Cr2W8Nb3TiTa2 (space group No. 6) was studied in r²SCAN, where its average volume per atom equals 16.0 Å³ per atom.
Within PBEsol, AlGa3P2NAs (space group No. 6) is found to have an average volume per atom of 18.3 Å³ per atom.
Ga5NPAs3 (space group No. 44) was studied in PBEsol, where its average volume per atom equals 19.5 Å³ per atom.
Within EAM (force field), Ag5Pt (space group No. 123) is found to have an average volume per atom of 16.4 Å³ per atom.
SrAg4Ge2 (space group Cmmm) was studied in r²SCAN, where its average volume per atom equals 20.4 Å³ per atom.
ordered GaTe0.25S0.75 (space group No. 8) was studied in r²SCAN+D3(BJ), where its average volume per atom equals 24.1 Å³ per atom.
Within r²SCAN+rVV10, stannite Cu2HgGeTe4 (space group I-42m) is found to have an average volume per atom of 28.2 Å³ per atom.
Within r²SCAN, SnMn (space group No. 191) is found to have an average volume per atom of 19.0 Å³ per atom.